ordered HgW₀.₅Mo₀.₅N₂ in P6̄m2 by DFT-PBEsol -> energy of formation 0.05 eV per atom
LaGa₂ in P6/mmm by DFT-r2SCAN (remark: without LO-TO splitting) -> top optical phonon 246 cm⁻¹
Ta₂ReS₄Se₂ in P3m1 by rVV10 -> energy of formation -0.79 eV per atom
Sc₄Ni₃In in R3̄m, on the lattice of Sc4Pd3In by PET-OMat-S (machine-learned potential) -> shear modulus (Hill average) 21.96 GPa, Young's modulus (Hill average) 59.05 GPa, elastic constant C11 95.47 GPa, elastic constant C12 56.44 GPa, elastic constant C13 41.37 GPa, elastic constant C33 100.0 GPa
La₄NiO₈ in Cmmm, -0.5% uniaxial strain along [001] by DFT-r2SCAN -> longest distance from Ni to its first shell of neighbours 2.001 Å, mean transverse strain 0.157 %
C4H7BrINTe2 in Cc, +1% uniaxial strain along [001] by DFT-r2SCAN -> hole mass (harmonic mean over directions) 2.212 m_e, energy relative to the unstrained cell 0.042 meV/atom, uniaxial stress, positive in tension 0.105 GPa
ordered Hf₀.₂Zr₀.₄Ti₀.₄O₂ in R3m, at 10 GPa by DFT-r2SCAN -> volume 9.9 Å³ per atom
ScRh2CuB in P4/mmm by DFT-PBEsol -> energy of formation -0.56 eV per atom